* trigonal Mo$_2$ZrSiC$_4$ [No. 156], Ta$_{\mathrm{Zr}}$, 1 in 4: PBEsol density of states N(E) averaged over approximately E$_F$ ± 0.4 eV 0.349 states/eV per atom
* trigonal CoIr$_2$Sc$_3$ [No. 164], V$_{\mathrm{Ir}}^{0}$ (site 1 of 3), 36-atom cell: PBEsol density of states N(E) averaged over approximately E$_F$ ± 0.4 eV 0.415 states/eV per atom, M$_{tot}$ per cell 0.000 Bohr magnetons, largest atomic spin magnetic moment 0.000 Bohr magnetons
* Cs2TlMnCl6, (110) film, about 8 Å thick (on the ordered crystal's own axes), with Br for the outermost Cl: HSEsol calculated band gap E$_g$ 0.00 eV
* CoMoAs2 [P63/mmc], (10-10) surface, 5.9 Å film: r²SCAN surface formation energy 1.68 J m⁻²
* orthorhombic ordered NbAs$_{0.125}$P$_{0.875}$ [No. 38], Nb$_{\mathrm{i}}^{0}$, 32-atom cell, from the pure elements: r²SCAN formation energy 5.99 eV
* tetragonal Al$_5$Ir$_4$Nb [No. 123]: OFR2 density of states N(E) averaged over approximately E$_F$ ± 0.4 eV 0.286 states/eV per atom
* rhombohedral LuFrSe$_2$(11-20) slab [No. 166], 8.2 Å film: r2SCAN+rVV10 electron affinity 1.97 eV
* hexagonal Sn$_2$Cu$_2$Pd [No. 187]: HSE06 calculated band gap E$_g$ 0.00 eV
* Y4FeGe8 [Pmm2], Ga substituting for Ge (site 1 of 8), 1 in 16: PBEsol+DMFT maximum PM-phase persistent d-shell moment 1.100 Bohr magnetons, instantaneous d-shell moment (maximum over sites) 1.976 Bohr magnetons
* monoclinic HgCuF$_5$ [No. 12]: LDA largest atomic spin magnetic moment 0.000 Bohr magnetons
* tetragonal HfMnAs$_2$O$_8$ [No. 119]: DSH (remark: not the ground state) calculated max. energy gap near E$_F$ 5.590 eV, calculated energy of the lowest unoccupied state relative to the highest occupied state 5.590 eV, largest atomic spin magnetic moment 4.559 Bohr magnetons
* monoclinic Ga$_3$IrSc$_3$ [No. 12], V$_{\mathrm{Ga}}^{0}$ (next to 1 Ga, 1 Ir and 7 Sc), 42-atom cell: mBEEF density of states N(E) averaged over approximately E$_F$ ± 0.4 eV 0.676 states/eV per atom
* Sr3Mg2Au3Sn [Amm2], (010) surface, 20.2 Å film: r²SCAN mean NN distance 2.966 Å, slab thickness between the outermost nuclei 19.14 Å, minimum distance between any two atoms 2.767 Å
* tetragonal ZnPt$_6$W [No. 123], Pt$_{\mathrm{Zn}}^{0}$, 32-atom cell: r²SCAN mean radial displacement of the defect's first coordination shell (positive outward) 0.021 Å, maximum change in position of a host atom 0.031 Å
* In$_4$Rh$_2$Ir, (10-11)-oriented film, about 8 Å thick (on the ordered crystal's own axes): MS-B86bl E$_{vac}$ − E$_F$ 3.96 eV
* tetragonal AgAuZrHf(110) slab [No. 99], 7.3 Å film: r2SCAN+SOC density of states N(E) averaged over approximately E$_F$ ± 0.2 eV 0.772 states/eV per atom
* rhombohedral CaGeTe$_2$ [No. 166], Sb$_{\mathrm{Te}}$, 1 in 14: r²SCAN lattice parameter a 4.347 Å, unit-cell edge length c 21.89 Å, mean dopant–neighbour distance over the 6 closest atoms 3.019 Å, relative change in mean atomic volume -0.262 %
* orthorhombic GaLaCaSi [No. 38]: PBEsol density of states N(E) averaged over approximately E$_F$ ± 0.4 eV 0.558 states/eV per atom
* hexagonal CuNiSrSi [No. 187], Cu$_{\mathrm{i}}^{0}$, 32-atom cell, from the pure elements: HSE06 (remark: doubtful: it includes the strain energy of another functional's geometry) formation energy 1.29 eV
* hexagonal BiPbK(10-10) slab [No. 186], 12.0 Å film: r²SCAN E$_{vac}$ − E$_F$ 3.39 eV
* triclinic AgPS$_4$ [No. 2]: r2SCAN+D3(BJ) lattice parameter a 5.810 Å, cell length b 6.904 Å, unit-cell edge length c 7.743 Å
* PtSc, (110)-oriented film, about 14 Å thick, with Ni for the outermost Pt: PBEsol mean NN distance 2.677 Å, z$_{max}$ − z$_{min}$ of the atomic positions 11.42 Å, separation between a replacement atom and the closest atom in the rest of the thin film 2.533 Å
* In2Ga2PSb3 [P3m1], (11-20) surface, 4.3 Å film: r²SCAN mean NN distance 2.537 Å, slab thickness between the outermost nuclei 3.114 Å, minimum distance between any two atoms 2.300 Å
* Ta2MoCrN4 [P-6m2], Sn substituting for Cr, 1 in 4: HSE06 density of states N(E) averaged over approximately E$_F$ ± 0.4 eV 0.254 states/eV per atom
* tetragonal Pd$_3$MgCa$_2$Sb$_4$ [No. 115], Cd$_{\mathrm{Ca}}$, 1 in 8: r2SCAN+SOC (remark: doubtful: it includes the strain energy of another functional's geometry) energy of substitution 3.03 eV
* tetragonal Al$_2$Cu$_4$Ag [No. 139]: PET-OMat-S (machine-learned potential) (remark: without LO-TO splitting) highest-frequency Γ mode without LO–TO splitting 281 cm^-1
* rhombohedral GaPt$_3$Sc$_4$(11-20) slab [No. 166], 9.3 Å film: HSE06 calculated band gap E$_g$ 0.00 eV
* CaAu2GaAl [I-4m2], (100) surface, 8.3 Å film: AM05 density of states N(E) averaged over approximately E$_F$ ± 0.2 eV 0.562 states/eV per atom
* HfZr2Co3 [P-3m1]: r²SCAN (remark: doubtful: two programs disagree under PBEsol) density of states N(E) averaged over approximately E$_F$ ± 0.4 eV 0.527 states/eV per atom, largest atomic spin magnetic moment 1.468 Bohr magnetons
* Zn2CuGaS4 [I-42m]: HSE06 average electron effective mass 0.20 mₑ
* NiIn2 [Fm-3m]: HSE06 (remark: doubtful) density of states N(E) averaged over approximately E$_F$ ± 0.4 eV 0.318 states/eV per atom
* La2InGe2 [P4/mbm]: PBEsol calculated band gap E$_g$ 0.00 eV